Relaxed structures from a DFT study of interstitial Hf at the Lomer edge dislocation in Si (Fd-3m)

They can include metastable forms and reference structures, such as a clean host or a free molecule. Learned potentials proposed many of the starting structures, and made any amorphous part.

The defect in the dipole's cell (HfSi560, charge +1, net moment 1 μB), relaxed in r2SCAN:
561
Lattice="19.118 -19.3038 -1.9265 19.1181 19.3038 1.9234 0 0 15.3992" pbc="T T T"
Si 19.239 -17.217 0.02
Si 17.454 -15.782 0.024
Si 21.248 -15.844 0.005
Si 15.893 -11.675 0
Si 19.647 -11.709 0.013
Si 23.473 -11.728 0.002
Si 12.127 -11.554 0
Si 25.449 -10.373 0.001
Si 10.193 -10.293 -0.001
Si 14.048 -10.289 0
Si 17.783 -10.313 0
Si 21.566 -10.326 0.005
Si 8.27 -6.473 0
Si 12.111 -6.471 -0.001
Si 15.82 -6.308 -0.001
Si 19.519 -6.193 -0.001
Si 23.378 -6.169 0
Si 27.302 -6.078 0.011
Si 31.237 -6.06 0.006
Si 10.19 -5.238 -0.001
Si 6.488 -5.023 0
Si 13.893 -5.022 -0.001
Si 17.569 -4.812 -0.001
Si 21.38 -4.805 -0.001
Si 25.264 -4.747 0.003
Si 33.284 -4.748 0.007
Si 29.248 -4.632 0.028
Si 9.009 -1.246 0
Si 11.388 -1.246 0
Si 5.432 -0.764 0.002
Si 14.974 -0.763 -0.001
Si 31.674 -0.778 -0.017
Si 1.581 -0.7 0.006
Si 18.842 -0.708 -0.001
Si 22.708 -0.668 0
Si 36.033 -0.593 0.026
Si 26.643 -0.549 0.006
Si 18.859 -18.584 1.925
Si 21.41 -14.481 1.931
Si 17.607 -14.447 1.947
Si 19.556 -13.079 1.933
Si 23.407 -13.129 1.926
Si 15.825 -12.988 1.924
Si 10.191 -9.012 1.924
Si 14.046 -9.006 1.924
Si 17.777 -8.978 1.925
Si 21.552 -8.94 1.927
Si 25.435 -8.947 1.929
Si 29.3 -8.941 1.928
Si 8.26 -7.748 1.924
Si 12.121 -7.746 1.924
Si 15.888 -7.618 1.925
Si 19.621 -7.558 1.924
Si 23.467 -7.564 1.927
Si 27.355 -7.509 1.936
Si 10.192 -3.993 1.924
Si 6.583 -3.723 1.925
Si 13.803 -3.721 1.924
Si 17.382 -3.457 1.923
Si 21.204 -3.435 1.924
Si 25.143 -3.347 1.925
Si 33.445 -3.346 1.922
Si 8.504 -2.477 1.924
Si 11.881 -2.479 1.925
Si 4.99 -2.096 1.925
Si 15.397 -2.096 1.924
Si 19.19 -2.05 1.924
Si 23.043 -2.021 1.924
Si 35.558 -1.994 1.91
Si 27.035 -1.904 1.929
Si 7.95 1.896 1.926
Si 12.451 1.895 1.924
Si 3.958 2.029 1.929
Si 16.45 2.023 1.924
Si 20.306 2.056 1.924
Si 24.101 2.1 1.925
Si 31.019 2.427 1.911
Si 27.618 2.481 1.925
Si 10.201 3.11 1.925
Si 6.059 3.347 1.926
Si 14.345 3.342 1.924
Si 18.29 3.439 1.924
Si 22.115 3.463 1.924
Si 25.697 3.726 1.925
Si 32.907 3.733 1.919
Si 29.337 3.964 1.913
Si 8.258 7.479 1.926
Si 12.13 7.48 1.925
Si 16.036 7.57 1.924
Si 19.878 7.565 1.923
Si 23.611 7.625 1.923
Si 27.388 7.735 1.918
Si 10.191 8.919 1.926
Si 14.054 8.932 1.924
Si 17.952 8.959 1.923
Si 21.721 8.988 1.923
Si 25.463 9.002 1.921
Si 23.68 12.991 1.924
Si 16.083 13.146 1.916
Si 19.971 13.113 1.925
Si 18.095 14.494 1.939
Si 21.928 14.489 1.925
Si 29.251 -3.167 1.95
Si 31.483 -1.996 1.962
Si 34.583 2.199 2.01
Si 19.207 -17.241 3.848
Si 21.225 -15.86 3.847
Si 17.4 -15.833 3.848
Si 15.889 -11.675 3.849
Si 19.643 -11.711 3.848
Si 23.471 -11.73 3.849
Si 12.122 -11.552 3.849
Si 10.19 -10.291 3.849
Si 14.045 -10.289 3.849
Si 17.78 -10.314 3.849
Si 21.563 -10.328 3.848
Si 8.271 -6.474 3.85
Si 12.111 -6.471 3.849
Si 15.821 -6.306 3.849
Si 19.522 -6.191 3.848
Si 23.389 -6.162 3.849
Si 31.265 -6.046 3.849
Si 10.191 -5.238 3.849
Si 6.489 -5.024 3.849
Si 13.893 -5.021 3.849
Si 17.572 -4.812 3.848
Si 21.386 -4.805 3.849
Si 33.332 -4.747 3.848
Si 9.003 -1.246 3.849
Si 11.384 -1.244 3.849
Si 14.974 -0.763 3.849
Si 18.844 -0.708 3.849
Si 22.714 -0.667 3.849
Si 35.909 -0.658 3.847
Si 31.937 -0.564 3.835
Si 7.55 0.545 3.849
Si 12.841 0.545 3.849
Si 3.611 0.672 3.85
Si 16.782 0.67 3.849
Si 20.652 0.713 3.848
Si 24.522 0.766 3.849
Si 34.093 0.76 3.849
Si 28.112 1.241 3.846
Si 30.494 1.232 3.85
Si 10.198 4.57 3.85
Si 14.22 4.74 3.849
Si 18.111 4.809 3.848
Si 21.926 4.819 3.848
Si 25.605 5.025 3.849
Si 33.012 5.028 3.85
Si 29.323 5.219 3.839
Si 12.158 6.033 3.849
Si 16.11 6.168 3.849
Si 19.974 6.199 3.848
Si 23.678 6.314 3.849
Si 27.401 6.458 3.843
Si 31.229 6.476 3.849
Si 21.72 10.323 3.848
Si 25.46 10.285 3.848
Si 14.05 10.367 3.849
Si 17.948 10.353 3.845
Si 16.026 11.74 3.845
Si 19.874 11.745 3.85
Si 23.615 11.676 3.848
Si 22.119 15.846 3.849
Si 18.281 15.887 3.847
Si 20.312 17.258 3.848
Si 25.446 -10.378 3.85
Si 27.326 -6.061 3.858
Si 25.279 -4.742 3.85
Si 29.282 -4.612 3.865
Si 5.415 -0.765 3.85
Si 1.546 -0.705 3.851
Si 26.654 -0.548 3.851
Si 6.177 4.742 3.851
Si 8.237 6.033 3.85
Si 12.114 11.804 3.856
Si 17.606 -14.447 5.749
Si 18.859 -18.584 5.771
Si 21.409 -14.483 5.765
Si 19.555 -13.08 5.762
Si 23.406 -13.132 5.769
Si 15.825 -12.989 5.773
Si 10.191 -9.012 5.775
Si 14.046 -9.005 5.773
Si 17.778 -8.978 5.772
Si 21.554 -8.94 5.769
Si 25.438 -8.946 5.772
Si 29.308 -8.935 5.772
Si 8.26 -7.748 5.775
Si 12.121 -7.745 5.774
Si 15.889 -7.618 5.773
Si 19.622 -7.557 5.772
Si 23.47 -7.563 5.771
Si 27.359 -7.508 5.772
Si 10.192 -3.993 5.774
Si 6.583 -3.723 5.774
Si 13.802 -3.72 5.774
Si 17.384 -3.457 5.773
Si 21.208 -3.434 5.773
Si 25.153 -3.343 5.772
Si 33.458 -3.348 5.772
Si 29.293 -3.129 5.772
Si 8.504 -2.478 5.774
Si 11.88 -2.478 5.774
Si 4.987 -2.098 5.774
Si 15.398 -2.096 5.773
Si 19.193 -2.051 5.773
Si 23.048 -2.02 5.773
Si 35.563 -2.019 5.772
Si 27.048 -1.9 5.772
Si 31.558 -1.911 5.772
Si 7.944 1.894 5.774
Si 12.45 1.894 5.774
Si 3.945 2.024 5.774
Si 16.449 2.022 5.773
Si 20.305 2.056 5.773
Si 24.1 2.1 5.773
Si 34.523 2.106 5.772
Si 27.621 2.476 5.772
Si 31.004 2.465 5.772
Si 10.198 3.108 5.774
Si 6.05 3.343 5.774
Si 14.344 3.342 5.774
Si 18.289 3.439 5.773
Si 22.114 3.463 5.774
Si 25.698 3.721 5.773
Si 32.919 3.721 5.772
Si 29.317 3.983 5.772
Si 8.257 7.477 5.776
Si 12.131 7.479 5.774
Si 16.037 7.571 5.774
Si 19.877 7.567 5.772
Si 23.61 7.627 5.773
Si 27.388 7.731 5.773
Si 10.191 8.916 5.777
Si 14.056 8.932 5.774
Si 17.952 8.961 5.772
Si 21.72 8.989 5.774
Si 25.463 9 5.773
Si 23.681 12.99 5.773
Si 16.107 13.135 5.774
Si 19.971 13.117 5.771
Si 18.103 14.506 5.771
Si 21.929 14.487 5.773
Si 19.239 -17.218 7.677
Si 17.454 -15.782 7.672
Si 21.247 -15.845 7.691
Si 15.892 -11.675 7.697
Si 19.646 -11.709 7.682
Si 23.471 -11.732 7.692
Si 12.127 -11.554 7.697
Si 25.447 -10.379 7.693
Si 10.193 -10.293 7.699
Si 14.048 -10.289 7.697
Si 17.783 -10.313 7.696
Si 21.565 -10.327 7.69
Si 8.271 -6.473 7.699
Si 12.112 -6.471 7.699
Si 15.821 -6.307 7.698
Si 19.523 -6.191 7.697
Si 23.387 -6.165 7.696
Si 27.326 -6.061 7.687
Si 31.264 -6.046 7.696
Si 10.191 -5.238 7.699
Si 6.489 -5.023 7.699
Si 13.894 -5.022 7.698
Si 17.572 -4.812 7.698
Si 21.387 -4.805 7.697
Si 25.277 -4.744 7.694
Si 33.332 -4.747 7.697
Si 29.282 -4.612 7.679
Si 9.003 -1.246 7.698
Si 11.384 -1.244 7.699
Si 5.415 -0.765 7.699
Si 14.974 -0.764 7.698
Si 1.546 -0.705 7.698
Si 18.844 -0.708 7.698
Si 22.714 -0.667 7.697
Si 35.908 -0.658 7.696
Si 31.936 -0.564 7.709
Si 26.654 -0.548 7.694
Si 7.55 0.545 7.699
Si 12.841 0.545 7.698
Si 3.611 0.672 7.699
Si 16.782 0.67 7.698
Si 20.652 0.713 7.698
Si 24.522 0.766 7.697
Si 34.092 0.76 7.694
Si 28.112 1.241 7.698
Si 30.494 1.232 7.695
Si 10.198 4.569 7.698
Si 6.176 4.741 7.697
Si 14.22 4.739 7.699
Si 18.111 4.809 7.698
Si 21.925 4.82 7.698
Si 25.605 5.025 7.696
Si 33.011 5.029 7.694
Si 29.323 5.219 7.706
Si 8.236 6.03 7.698
Si 12.159 6.032 7.698
Si 16.11 6.169 7.699
Si 19.973 6.2 7.698
Si 23.678 6.314 7.697
Si 27.401 6.458 7.702
Si 31.229 6.476 7.695
Si 17.954 10.349 7.699
Si 21.719 10.327 7.698
Si 25.46 10.286 7.698
Si 14.056 10.366 7.699
Si 16.035 11.732 7.699
Si 23.615 11.677 7.698
Si 12.127 11.812 7.699
Si 19.873 11.75 7.698
Si 22.119 15.844 7.698
Si 18.289 15.873 7.698
Si 20.31 17.253 7.698
Si 34.582 2.199 9.534
Si 18.936 -18.535 9.615
Si 21.42 -14.476 9.616
Si 17.636 -14.417 9.591
Si 19.577 -13.058 9.609
Si 23.414 -13.126 9.619
Si 15.833 -12.985 9.624
Si 10.192 -9.012 9.624
Si 14.047 -9.007 9.623
Si 17.779 -8.979 9.621
Si 21.549 -8.946 9.619
Si 25.434 -8.949 9.615
Si 29.299 -8.942 9.616
Si 8.26 -7.748 9.624
Si 12.123 -7.746 9.623
Si 15.89 -7.619 9.622
Si 19.622 -7.558 9.621
Si 23.465 -7.568 9.618
Si 27.354 -7.511 9.608
Si 10.192 -3.993 9.624
Si 6.583 -3.723 9.623
Si 13.803 -3.721 9.623
Si 17.382 -3.457 9.622
Si 21.203 -3.436 9.621
Si 25.142 -3.348 9.619
Si 33.445 -3.347 9.623
Si 29.25 -3.168 9.594
Si 8.504 -2.477 9.623
Si 11.881 -2.479 9.623
Si 4.989 -2.096 9.624
Si 15.397 -2.096 9.623
Si 19.19 -2.051 9.623
Si 23.042 -2.021 9.621
Si 31.483 -1.996 9.583
Si 35.557 -1.994 9.633
Si 27.034 -1.904 9.615
Si 7.95 1.895 9.622
Si 12.451 1.894 9.623
Si 3.957 2.028 9.62
Si 16.45 2.023 9.623
Si 20.306 2.056 9.622
Si 24.101 2.1 9.621
Si 31.019 2.427 9.634
Si 27.618 2.482 9.619
Si 10.201 3.109 9.623
Si 6.058 3.346 9.622
Si 14.345 3.342 9.624
Si 18.29 3.439 9.623
Si 22.115 3.463 9.623
Si 25.696 3.726 9.62
Si 32.907 3.733 9.625
Si 29.337 3.964 9.632
Si 8.258 7.477 9.62
Si 12.132 7.479 9.623
Si 16.037 7.57 9.624
Si 19.877 7.567 9.625
Si 23.611 7.626 9.622
Si 27.388 7.734 9.627
Si 10.192 8.916 9.62
Si 14.056 8.932 9.623
Si 17.952 8.961 9.626
Si 21.721 8.989 9.622
Si 25.463 9.002 9.625
Si 23.681 12.992 9.622
Si 16.107 13.135 9.624
Si 19.97 13.117 9.626
Si 18.103 14.506 9.626
Si 21.928 14.488 9.623
Si 19.286 -17.209 11.548
Si 21.278 -15.836 11.548
Si 17.568 -15.705 11.547
Si 15.897 -11.672 11.548
Si 19.644 -11.713 11.547
Si 23.473 -11.729 11.546
Si 12.127 -11.553 11.548
Si 25.449 -10.374 11.545
Si 10.193 -10.292 11.549
Si 14.05 -10.289 11.548
Si 17.785 -10.31 11.548
Si 21.564 -10.329 11.547
Si 8.271 -6.473 11.549
Si 12.111 -6.472 11.548
Si 15.82 -6.309 11.548
Si 19.519 -6.193 11.547
Si 23.377 -6.171 11.544
Si 27.301 -6.079 11.533
Si 31.236 -6.061 11.538
Si 10.19 -5.238 11.548
Si 6.488 -5.023 11.548
Si 13.893 -5.022 11.548
Si 17.569 -4.813 11.547
Si 21.38 -4.806 11.546
Si 25.263 -4.748 11.541
Si 33.283 -4.749 11.538
Si 29.247 -4.633 11.515
Si 9.009 -1.246 11.548
Si 11.388 -1.246 11.549
Si 5.431 -0.764 11.547
Si 14.974 -0.763 11.548
Si 1.58 -0.701 11.543
Si 18.841 -0.708 11.547
Si 22.708 -0.668 11.546
Si 36.031 -0.594 11.518
Si 26.642 -0.549 11.538
Si 7.561 0.547 11.548
Si 12.842 0.545 11.548
Si 3.635 0.679 11.548
Si 16.781 0.67 11.547
Si 20.65 0.713 11.547
Si 24.516 0.764 11.544
Si 34.351 1.024 11.524
Si 28.091 1.249 11.547
Si 30.469 1.183 11.55
Si 10.201 4.57 11.548
Si 6.183 4.743 11.546
Si 14.221 4.739 11.549
Si 18.113 4.809 11.548
Si 21.929 4.818 11.548
Si 25.607 5.026 11.546
Si 8.241 6.034 11.547
Si 12.16 6.033 11.548
Si 16.111 6.168 11.549
Si 19.976 6.198 11.549
Si 23.679 6.314 11.547
Si 31.236 6.477 11.547
Si 21.721 10.323 11.548
Si 25.458 10.289 11.548
Si 14.05 10.366 11.548
Si 19.874 11.745 11.547
Si 23.614 11.678 11.547
Si 12.113 11.803 11.541
Si 22.118 15.846 11.547
Si 20.311 17.259 11.547
Si 31.674 -0.777 11.562
Si 33.019 5.029 11.552
Si 29.332 5.216 11.554
Si 27.406 6.455 11.552
Si 17.948 10.354 11.552
Si 16.026 11.74 11.552
Si 18.281 15.887 11.55
Si 18.937 -18.534 13.481
Si 21.42 -14.475 13.479
Si 17.636 -14.418 13.503
Si 19.577 -13.058 13.486
Si 23.415 -13.125 13.475
Si 15.833 -12.985 13.472
Si 10.192 -9.012 13.474
Si 14.047 -9.007 13.473
Si 17.779 -8.979 13.474
Si 21.55 -8.945 13.474
Si 25.436 -8.945 13.472
Si 29.3 -8.939 13.472
Si 8.26 -7.747 13.474
Si 12.122 -7.746 13.473
Si 15.89 -7.619 13.473
Si 19.622 -7.557 13.473
Si 23.465 -7.566 13.473
Si 27.357 -7.504 13.472
Si 10.195 -3.994 13.474
Si 6.59 -3.724 13.474
Si 13.803 -3.723 13.473
Si 17.378 -3.458 13.472
Si 21.191 -3.439 13.472
Si 25.104 -3.359 13.471
Si 33.265 -3.381 13.472
Si 29.082 -3.247 13.471
Si 8.509 -2.477 13.473
Si 11.883 -2.479 13.474
Si 5.003 -2.093 13.474
Si 15.395 -2.096 13.473
Si 19.184 -2.051 13.473
Si 31.219 -2.121 13.473
Si 23.023 -2.021 13.472
Si 26.967 -1.9 13.471
Si 35.774 -1.946 13.472
Hf 33.606 -0.536 13.473
Si 7.958 1.896 13.474
Si 12.454 1.894 13.473
Si 3.978 2.03 13.474
Si 16.452 2.022 13.473
Si 20.31 2.056 13.473
Si 24.111 2.098 13.473
Si 34.738 2.311 13.471
Si 31.045 2.393 13.472
Si 27.63 2.488 13.472
Si 10.205 3.11 13.474
Si 6.071 3.349 13.474
Si 14.347 3.343 13.474
Si 18.293 3.439 13.473
Si 22.121 3.462 13.473
Si 25.704 3.729 13.472
Si 32.936 3.715 13.472
Si 29.368 3.953 13.472
Si 8.258 7.478 13.473
Si 12.13 7.48 13.473
Si 16.036 7.57 13.474
Si 19.878 7.565 13.474
Si 23.611 7.626 13.473
Si 27.387 7.737 13.472
Si 10.191 8.919 13.472
Si 14.054 8.932 13.473
Si 17.952 8.959 13.474
Si 21.721 8.988 13.473
Si 25.461 9.003 13.473
Si 23.679 12.992 13.472
Si 16.082 13.146 13.481
Si 19.971 13.113 13.472
Si 18.095 14.495 13.457
Si 21.927 14.49 13.472
Si 7.561 0.547 15.399
Si 12.842 0.545 15.399
Si 3.636 0.679 15.4
Si 16.781 0.67 15.398
Si 20.65 0.713 15.398
Si 24.517 0.764 15.401
Si 34.353 1.025 15.419
Si 28.091 1.249 15.396
Si 30.469 1.182 15.395
Si 10.2 4.57 15.399
Si 6.183 4.744 15.4
Si 14.221 4.74 15.399
Si 18.113 4.809 15.398
Si 21.929 4.818 15.398
Si 25.608 5.025 15.399
Si 33.019 5.029 15.391
Si 29.332 5.216 15.39
Si 8.241 6.034 15.399
Si 12.159 6.034 15.399
Si 16.111 6.168 15.399
Si 19.976 6.197 15.398
Si 23.68 6.314 15.398
Si 27.406 6.455 15.393
Si 31.236 6.477 15.397
Si 21.719 10.324 15.398
Si 25.458 10.289 15.397
Si 14.048 10.366 15.398
Si 17.949 10.351 15.398
Si 16.025 11.734 15.399
Si 19.872 11.746 15.398
Si 23.613 11.679 15.397
Si 12.114 11.809 15.399
Si 18.367 15.827 15.398
Si 22.139 15.844 15.398
Si 20.343 17.267 15.398
